Computed values

| Formula | Case | Method | Remark | Result |
|---|---|---|---|---|
| wurtzite-type Zn0.67Mg0.33O containing 8.33 at.% substitutional sulfur on an anion basis | stress-free, one quasi-random Zn32Mg16O44S4 cell | HSE06 | not checked against measurements | a-axis length 3.300 Å; unit-cell edge c 5.269 Å |
| a (001) superlattice of perovskite BaTiO3 and BaZrO3 | 3 and 1 cation planes in turn, stress-free, space group Pmc21, pseudocubic axes a ≤ b | LDA | not checked against measurements | unit-cell dimension a 4.027 Å; b-axis lattice constant 4.027 Å; cell parameter along the c axis 3.971 Å; formula-unit volume 64.38 Å³; average bond angle at anions shared by neighboring octahedra 170.9 degrees; maximum angular distortion of the unit cell from 90° 0.2 degrees |
| anatase TiO2:Zn,Sb (2 Zn and 4 Sb at Ti sites, 12-formula-unit cell) | lowest arrangement found, stress-free, space group Cc, the ideal anatase cell's axes a ≤ b | PBEsol | not checked against measurements | unit-cell dimension a 3.846 Å; b-axis lattice constant 3.861 Å; cell parameter along the c axis 9.837 Å; formula-unit volume 36.52 Å³ |
| (Be, Ge)-codoped GaN in the rocksalt structure (12.5% and 12.5% of cation sites, respectively) | stress-free, one quasi-random Ga36Be6Ge6N48 cell | r²SCAN+rVV10 | not checked against measurements | a-axis length 4.198 Å |
| lutetium-doped GaN, hexagonal BN-like polymorph with planarity enforced, 33.3% cation-site doping | clamped to the wurtzite phase's (0001) plane at -3% biaxial strain, one quasi-random Ga32Lu16N48 cell | r²SCAN+rVV10 | not checked against measurements | a-axis length 3.257 Å; unit-cell edge c 5.833 Å |
| a (111) superlattice of perovskite BaTiO3 and BaSnO3 | 3 and 1 cation planes in turn, stress-free, space group C2, pseudocubic axes a ≤ b ≤ c | PBEsol | not checked against measurements | unit-cell dimension a 4.003 Å; b-axis lattice constant 4.017 Å; cell parameter along the c axis 4.017 Å; formula-unit volume 64.61 Å³; average bond angle at anions shared by neighboring octahedra 176.7 degrees |
| cubic zinc-blende AlN with 16.7% of the cations substituted by Be and 16.7% by Sn | stress-free, one quasi-random Al32Be8Sn8N48 cell | r²SCAN+rVV10 | not checked against measurements | a-axis length 4.399 Å |
| B3-type ZnS with Cd at 25% cation-site occupancy | stress-free, one quasi-random Zn36Cd12S48 cell | LDA | not checked against measurements | a-axis length 5.409 Å |
| ZrO2 in the polar orthorhombic Pca2_1 structure with Se substituted on 3.12% of the anion sites | stress-free, Zr32O62Se2 cell | r²SCAN+rVV10 | not checked against measurements | a-axis length 5.311 Å; b lattice parameter 5.105 Å; unit-cell edge c 5.107 Å |
| zinc blende ZnO doped with Si on 4.17% of cation sites, charge-compensated by cation vacancies on 4.17% of cation sites | stress-free, one quasi-random Zn44Si2O48 cell | LDA | not checked against measurements | a-axis length 4.477 Å |
| rutile TiO2 with 2 Sc for Ti and 1 O vacancy in 8 formula units | lowest arrangement found, (101) film clamped to the lattice of MoO2, space group P1, the ideal rutile cell's axes | PBEsol | not checked against measurements; the film keeps a shear from its dopants' order | unit-cell dimension a 4.631 Å; b-axis lattice constant 4.849 Å; cell parameter along the c axis 3.020 Å |
| (Sr, Si)-codoped AlN in the rocksalt structure (4.17% and 4.17% of cation sites, respectively) | stress-free, one quasi-random Al44Sr2Si2N48 cell | r2SCAN | not checked against measurements | a-axis length 4.099 Å |
| polar o-Hf0.75Zr0.25O2 with 3.12% of the cations replaced by Si | stress-free, one quasi-random Hf23Zr8SiO64 cell | r²SCAN+rVV10 | not checked against measurements | a-axis length 5.256 Å; b lattice parameter 5.014 Å; unit-cell edge c 5.041 Å |
| polar Pca2₁ phase of ZrO2 with 6.25 cat.% Y and 3.12 cat.% W | stress-free, one quasi-random Zr29Y2WO64 cell | r²SCAN+rVV10 | not checked against measurements | a-axis length 5.280 Å; b lattice parameter 5.073 Å; unit-cell edge c 5.095 Å |
| cubic zinc-blende GaN with 6.25% of the cations substituted by Mg and 2.08% by Mo | stress-free, one quasi-random Ga44Mg3MoN48 cell | r2SCAN | not checked against measurements | a-axis length 4.518 Å |
| (Li, Ta) co-doped layered hexagonal GaN with 4.17% Li and 4.17% Ta on the cation sites, layers held flat | stress-free, one quasi-random Ga44Li2Ta2N48 cell | PBEsol | not checked against measurements | a-axis length 3.318 Å; unit-cell edge c 4.712 Å |
| perovskite (BaTiO3)_8 containing 6 Ba-site Y and 6 Ti-site Al | one quasi-random cell, stress-free, space group Cc, pseudocubic axes a ≤ b ≤ c | PBEsol | not checked against measurements | unit-cell dimension a 3.756 Å; b-axis lattice constant 3.777 Å; cell parameter along the c axis 3.777 Å; formula-unit volume 53.58 Å³ |
| (Ga, Gd) co-doped layered hexagonal AlN with 12.5% Ga and 12.5% Gd on the cation sites, layers held flat | stress-free, one quasi-random Al36Ga6Gd6N48 cell | PBEsol | not checked against measurements | a-axis length 3.401 Å; unit-cell edge c 4.355 Å |
| rock salt ZnO with Se on 8.33% of the anion sites | stress-free, Zn48O44Se4 cell | LDA | not checked against measurements | a-axis length 4.366 Å |
| layered hexagonal (held flat) AlN with O on 6.25% of anion sites and compensating vacancies on 2.08% of cation sites | clamped to the wurtzite phase's (0001) plane at -3% biaxial strain, Al47N45O3 cell | r2SCAN | not checked against measurements | a-axis length 3.014 Å; unit-cell edge c 4.610 Å |
| (Na, Al) co-doped layered hexagonal ZnO with 25% Na and 25% Al on the cation sites, layers held flat | stress-free, one quasi-random Zn24Na12Al12O48 cell | LDA | not checked against measurements | a-axis length 3.454 Å; unit-cell edge c 4.238 Å |
| perovskite BaTiO3:Pb (1 Pb_Ba per 8 f.u.) | stress-free, space group R3m, pseudocubic axes a ≤ b ≤ c | r²SCAN+rVV10 | not checked against measurements | unit-cell dimension a 3.998 Å; b-axis lattice constant 3.998 Å; cell parameter along the c axis 3.998 Å; formula-unit volume 63.93 Å³; average bond angle at anions shared by neighboring octahedra 171.8 degrees; maximum angular distortion of the unit cell from 90° 0.2 degrees |
| (Li, Y)-codoped ZnO in the rocksalt structure (4.17% and 4.17% of cation sites, respectively) | stress-free, one quasi-random Zn44Li2Y2O48 cell | PBEsol | not checked against measurements | a-axis length 4.288 Å |
| beryllium-doped Zn0.67Mg0.33O, hexagonal BN-like polymorph with planarity enforced, 4.17% cation-site doping | stress-free, one quasi-random Zn30Mg16Be2O48 cell | r²SCAN+rVV10 | not checked against measurements | a-axis length 3.404 Å; unit-cell edge c 4.360 Å |